First-principles data

tetragonal HfZrMoZn (P4mm, no. 99), (110)-oriented surface, thickness t = 4.8 Å
functional: HSE12+SOC
work function Φ: 4.24 eV

hexagonal Hf₄GaAsN₂ (P6̄m2, no. 187), (112̄0)-oriented surface, thickness t = 4.9 Å
functional: GGA-PBEsol
density of electronic states g(E) within roughly 0.2 eV on either side of the Fermi level: 0.493 states/eV per atom

monoclinic Ir₂W₂PO₉ (Pm, no. 6), middle impurity pair
functional: optB88-vdW
density of electronic states g(E) within roughly 0.4 eV on either side of the Fermi level: 0.294 states/eV per atom

monoclinic BiVO₄ (C2, no. 5), (100)-oriented surface, thickness t = 12.6 Å
functional: HSE06 hybrid DFT
calculated band-gap energy: 4.36 eV

trigonal CoSi₄ (P3₁21, no. 152), iridium incorporated on the cobalt sublattice, 1 in every 6 substituted
functional: N12
substitutional energy: -0.04 eV

hexagonal Nb₂Co₃Sn (P6₃/mmc, no. 194), (101̄0)-oriented surface, thickness t = 4.3 Å
functional: r²SCAN+rVV10
magnetization M: 0.87 Bohr magnetons per atom

orthorhombic ordered BaSe₀.₅Te₀.₅ (Pmmn, no. 59), (100)-oriented surface, thickness t = 11.9 Å
functional: HSEsol
EA: 2.26 eV

tetragonal ZrTa₂Nb₃ (P4/mmm, no. 123), (110)-oriented surface, thickness t = 9.3 Å
functional: HSE06 hybrid DFT
calculated band-gap energy: 0.00 eV

orthorhombic SnSb₃ (Pmm2, no. 25), arsenic incorporated on the antimony sublattice (next to 2 Sb and 4 Sn), 1 in every 24 substituted
functional: PET-MAD-S 1.6 (machine-learned potential)
substitutional energy: -0.01 eV

cubic MgScPtCu (F4̄3m, no. 216), neutral vacancy on the copper sublattice, simulation box of 32 atoms
functional: HSE06 hybrid DFT
density of electronic states g(E) within roughly 0.4 eV on either side of the Fermi level: 0.483 states/eV per atom

tetragonal Co₄Ni₅ (I4/mmm, no. 139), (001)-oriented surface, thickness t = 6.9 Å
functional: HSE06 hybrid DFT
remark: doubtful: the run may have ended in a false, metastable or unconverged electronic or spin state
density of electronic states g(E) within roughly 0.2 eV on either side of the Fermi level: 0.228 states/eV per atom
spin polarization ratio near the Fermi energy: 15.82 %
max. atomic spin moment m_s: 2.306 μB

cubic W₃Sn (Pm3̄n, no. 223)
functional: GGA-PBEsol
density of electronic states g(E) within roughly 0.4 eV on either side of the Fermi level: 0.509 states/eV per atom